{"formula": "CoSO4", "sg": "Cmcm", "xc": "r2SCAN+U", "formation energy [eV per atom]": -1.55, "experiment": "formation enthalpy = -888.26 kJ/mol, or -1.5344 eV/atom (α, 298.15 K, solution calorimetry)"}
{"formula": "Bi2S6O21", "sg": "P-1", "xc": "DFT (r2SCAN)", "formation energy [eV per atom]": -1.36}
{"formula": "Tm3PmNd4Se8", "sg": "R-3m", "xc": "r2SCAN+rVV10", "formation energy [eV per atom]": -2.08}
{"formula": "Co2Tb2I", "sg": "P63/mmc", "xc": "DFT (r2SCAN)", "formation energy [eV per atom]": -0.63}
{"formula": "Ni0.375Mg0.625TiO3", "sg": "R-3", "case": "random substitutional alloy", "xc": "r2SCAN+U", "formation energy [eV per atom]": -2.96}
{"formula": "Ge0.867Cr0.133Te", "sg": "R3m", "case": "random alloy", "xc": "r2SCAN+rVV10", "formation energy [eV per atom]": -0.06}
{"formula": "Cu2SiSe2.688S0.312", "sg": "Cc", "case": "random substitutional alloy", "xc": "DFT (r2SCAN)", "formation energy [eV per atom]": -0.37}
{"formula": "Nb", "sg": "Im-3m", "xc": "DFT (r2SCAN)", "formation energy [eV per atom]": 0.00}
{"formula": "Mg0.75Mn0.25V2O4", "sg": "I41/a", "case": "random alloy", "xc": "r2SCAN+U", "formation energy [eV per atom]": -2.63}
{"formula": "Ru2SrO6", "sg": "P-31m", "xc": "DFT (r2SCAN)", "formation energy [eV per atom]": -1.67}
{"formula": "Pb0.255Sr0.745S", "sg": "Fm-3m", "case": "random substitutional alloy", "xc": "r2SCAN+rVV10", "formation energy [eV per atom]": -2.02}
{"formula": "As2Te1.5Se1.5", "sg": "C2/m", "case": "random alloy", "xc": "r2SCAN+rVV10", "formation energy [eV per atom]": -0.06}
{"formula": "MnSbSe4", "sg": "P2/m", "xc": "r2SCAN+rVV10", "formation energy [eV per atom]": -0.43}
{"formula": "Ti2V2O7", "sg": "P1", "case": "random substitutional alloy", "xc": "r2SCAN+U", "formation energy [eV per atom]": -2.94}
{"formula": "LuS2H", "sg": "Cmc21", "xc": "r2SCAN+rVV10", "formation energy [eV per atom]": -1.50}
{"formula": "Sc4GeS3", "sg": "I4/mmm", "xc": "DFT (r2SCAN)", "formation energy [eV per atom]": -1.86}
{"formula": "(As0.2335Sb0.7665)2Te3", "sg": "R-3m", "case": "random substitutional alloy", "xc": "r2SCAN+rVV10", "formation energy [eV per atom]": -0.09}
{"formula": "Ni0.75Mn0.25TiO3", "sg": "R-3", "case": "random alloy", "xc": "r2SCAN+U", "formation energy [eV per atom]": -2.57}
{"formula": "Lu2Cr2C3", "sg": "C2/m", "xc": "DFT (r2SCAN)", "formation energy [eV per atom]": -0.37}
{"formula": "Mg4CuO5", "sg": "I4/mmm", "xc": "DFT (r2SCAN)", "formation energy [eV per atom]": -2.49}
{"formula": "BiTe2Br4", "sg": "P-1", "xc": "r2SCAN+rVV10", "formation energy [eV per atom]": -0.53}
{"formula": "Cu2SiSe1.125S1.875", "sg": "Cc", "case": "random substitutional alloy", "xc": "DFT (r2SCAN)", "formation energy [eV per atom]": -0.47}
{"formula": "BaSrO (49.2% Ba)", "sg": "Fm-3m", "case": "random substitutional alloy", "xc": "DFT (r2SCAN)", "formation energy [eV per atom]": -2.84}
{"formula": "LuV0.875Ni0.125O3", "sg": "Pnma", "case": "random alloy", "xc": "r2SCAN+U", "formation energy [eV per atom]": -3.18}
{"formula": "perovskite InLaO3", "xc": "DFT (r2SCAN)", "formation energy [eV per atom]": -2.80}
{"formula": "WO3", "sg": "P4/nmm", "xc": "DFT (r2SCAN)", "formation energy [eV per atom]": -2.30, "experiment": "WO3 (monoclinic, P21/c): formation enthalpy = -842.7 kJ/mol (298 K)"}
{"formula": "(Mg0.881Mn0.119)2Si", "sg": "Fm-3m", "case": "random substitutional alloy", "xc": "DFT (r2SCAN)", "formation energy [eV per atom]": -0.17}
{"formula": "PdMgBa2", "sg": "R3m", "xc": "r2SCAN+rVV10", "formation energy [eV per atom]": -0.31}
{"formula": "BiSbS3", "sg": "Pnma", "xc": "r2SCAN+rVV10", "formation energy [eV per atom]": -0.38}
{"formula": "Ti0.75Re0.25", "sg": "P63/mmc", "case": "random alloy", "xc": "DFT (r2SCAN)", "remark": "The cell didn't keep the structure that is given, since the atoms of one kind of site moved 0.41 Å together, its atoms lie 0.40 Å (rms) from their sites and it was strained by 11%, so its values are those of a distorted form", "formation energy [eV per atom]": -0.19}
{"formula": "Zn0.756Pb0.244S", "sg": "F-43m", "case": "random substitutional alloy", "xc": "DFT (r2SCAN)", "remark": "The cell didn't keep the structure that is given, since its atoms moved up to 1.6 Å from their sites and it was strained by 4%, so its values are those of a distorted form", "formation energy [eV per atom]": -0.79}
{"formula": "Ta2V0.917Ni0.083O6", "sg": "P42/mnm", "case": "random substitutional alloy", "xc": "r2SCAN+U", "formation energy [eV per atom]": -3.01}